| Compound | Space group | System | Method | Remark | Result |
|---|---|---|---|---|---|
| MgTl2SiTe2Se2 | #5 | - | AM05 | - | volume 29.4 Å³/atom |
| Pu4SeS3 | #221 | neutral vacant Se site, 32-atom cell | HSE | - | net spin magnetic moment per cell 96.7 Bohr magnetons; largest single-site spin moment (m_max) 5.215 Bohr magnetons |
| ilmenite CoMnO3 | - | substitutional vanadium impurity at the Mn site, 1 in 8 | r2SCAN+rVV10 | - | theoretical largest Eg near the Fermi energy 0.321 eV; theoretical energy gap between occupied and unoccupied states 0.000 eV |
| 2H-NbSe2 | - | substitutional P impurity at the Se site, 1 in 36 | r2SCAN+D3(BJ) | - | cell parameter a 3.472 angstrom; unit-cell parameter c 12.89 angstrom; ⟨dNN⟩ (dopant site, 3-fold coordination) 2.433 angstrom; atomic volume change ΔΩ/Ω0 0.350 % |
| Ba2MgSeO6 | #225 | (110)-oriented surface, 8.4 Å film | GGA-PBEsol | - | surface formation energy 1.14 J m⁻² |
| CeIrAlH2 | #194 | substitutional N impurity at the H site, 1 in 12 | GGA-PBEsol | - | substitutional energy -0.85 eV |
| TaPtZn2 | #99 | substitutional W impurity at the Ta site, 1 in 8 | BEEF-vdW | doubtful: it includes the strain energy of another functional's geometry | substitutional energy 0.66 eV |
| RhCo3Al4 | #123 | substitutional Ru impurity at the Rh site, 1 in 4 | LDA | doubtful: it includes the strain energy of another functional's geometry | substitutional energy 0.77 eV |
| Fe3Co2Ni | #156 | - | GGA-PBEsol | not the ground state | ΔHf 0.07 eV per atom |
| Y2GeCl2 | R-3m | - | rVV10 | - | c44 12.07 GPa; νH 0.262 |
| CdHgSeTe | R3m | (11-20) surface, 8.9 Å film | BEEF-vdW | - | electron affinity (EA) 4.65 eV |
| TiNb5C3 | #146 | neutral vacant Ti site, 36-atom cell | r2SCAN+D3(BJ)+SOC | - | DOS near EF (about ±0.4 eV) 0.564 states/eV per atom |